With r2SCAN-D4/SMD//B3LYP-D4, we obtain for aqueous-phase Si–F bond breaking induced by the OH⁻ ion in SiH(SiH<sub>3</sub>)<sub>2</sub>–F (model cluster for halogen-etched silicon) (3 further explicit waters, etchant at 1 mol/L, associative path) (remark: this method missed its lab check) a Gibbs energy change ΔG for forming the prereaction complex from the separated reactants at 25 °C of 33.5 kJ/mol, a Gibbs free energy change for forming the intermediate adduct from the separated reactants at 25 °C of -13.8 kJ/mol, a ΔG(isolated reactants → transition state 2) for cleavage of the Si–F bond at 25 °C of -8.0 kJ/mol and a relative Gibbs energy of the post-reaction complex (25 °C, separated reactants as zero) of -34.3 kJ/mol.

With r2SCAN+rVV10, we obtain for the etch step (*O)3TiF + HF(g) + H2O(g) → (*O)2TiF2···*OH + H2O(g) (HF adding across the Ti-O back bond, with H2O as the proton's relay; Ti in place of the reacting Si atom) on low-cristobalite SiO<sub>2</sub>(101) carrying 4.9 single silanol (≡Si–OH) sites per nm² (1.63 nm² cell) a bond length d_Ti–F in the product for the bond formed in the reaction of 1.82 Å and a bond length d_O–H in the product for the bond formed in the reaction of 0.97 Å.

With ωB97M-V/SMD//B3LYP-D4, we obtain for the intermediate in the aqueous cleavage of the Si-C bond of Si(OH)3-CH3 (a cluster model of a low-k organosilicate) by two HF (3 further explicit waters, etchant at 1 mol/L, its parts already together, associative path; at this point: adduct) a Wiberg bond index (WBI) for the Si-C bond to the departing group of 0.79, an intrinsic atomic orbital partial charge on the central silicon atom of 1.82 e, an IAO partial charge of the leaving carbon atom of -0.92 e and a WBI(Si–F, new bond) of 0.45.

With HSE, we obtain for a nitrogen interstitial (N<sub>i</sub>) in 4H-silicon carbide (in its lowest form at each charge) (remark: not checked against measurements) a V<sub>rel</sub> (q = +1, E<sub>F</sub> = VBM) of 10.3 Å^3, a ΔV<sub>rel</sub> (q = +1, E<sub>F</sub> = E<sub>C</sub>) of 10.7 Å^3, a slope of defect formation energy vs. (001) biaxial tensile strain, charge state +1, Fermi level at VBM of -321 meV/%, a strain derivative of the defect formation energy for uniaxial stress along [100] (tensile strain positive), charge state +1, E<sub>F</sub> at the VBM, minimum over defect orientations of -171 meV/% and a maximum strain derivative of the defect formation energy over orientations, uniaxial tension along [100], charge state +1, Fermi level at the VBM of -38 meV/%.

With HSE06 on r2SCAN geometries, we obtain for an O atom (bonded to 1 In and 3 Zn; 3.48 Å from the defect) at an O vacancy holding one H (charge -1; as H on metal; the missing O was bonded to 1 Ga and 2 Zn; nearest metals Zn at 1.9 Å, Ga at 2.0 Å, Zn at 2.1 Å, Ga at 2.6 Å and Zn at 2.9 Å) in amorphous InGaZnO4 (remark: such values missed their lab check; a learned potential made the glass; metals trap two of the electrons, and in HSE06 such forms are almost never as stable as charge +1; includes a lasting rearrangement of the glass; the sign means little, as η is near 1) a ¹⁷O quadrupolar coupling constant C_Q of 3.43 MHz.

Calculations on a neutral As atom on Si's site in hydrogen-terminated Si(001)-2×1 surface, in-plane strain +3.0% (positive = tensile) (2.51 nm² cell) with r2SCAN+rVV10 (remark: this method missed its lab check) yield an energy change on moving the atom from the ninth layer to the top layer of 0.24 eV, a segregation energy from layer 9 to layer 2, negative if favorable of -0.06 eV, an energy change on moving the atom from the ninth to the third layer, between dimer rows of 0.12 eV, a ΔE<sub>seg</sub> (L9 → L3, sub-dimer-row site), <0 favourable of -0.11 eV, a ΔE(9→4) between dimer rows, negative when favorable of 0.07 eV and an E<sub>seg</sub>, 9th → 4th layer, under a dimer row (negative if favorable) of -0.05 eV.

With ωB97M-V//r2SCAN+rVV10, we obtain for the etch step *In + *PH2 + HCl(g) → *In-Cl + PH3(g) (HCl turning PH2 into PH3; once the site has reacted with 2 HCl) on InP(110) at zero adsorbate coverage (1.47 nm² cell) (remark: not checked against measurements; a higher saddle may lie on the way; the barrier may be largely the molecule's release from another site; the reference surface relaxed to a lower form) an activation energy from the adsorbed state of 0.65 eV, an E<sub>TS</sub> relative to the separated reactants of 0.15 eV and an energy barrier of the back reaction from the adsorbed products of 0.45 eV.

With harmonic transition-state theory on RPBE//rev-vdW-DF2, we obtain for the reaction AlH(N(CH3)2)2* → Al(N(CH3)2)2* + H* on Al/Rh-terminated RhAl(110) a log10 of the forward rate constant in s⁻¹ at 200 °C of 13.0, a log10 of the forward rate constant in s⁻¹ at 300 °C of 13.1, a log10 of the forward rate constant in s⁻¹ at 400 °C of 13.1, a log10 of the reverse rate coefficient in s⁻¹ per surface site at 300 °C, for unit coverages of the reacting species of 12.9 and a log10 of the fraction of gas-phase collisions with the surface that lead to reaction at 300 °C of 0.0.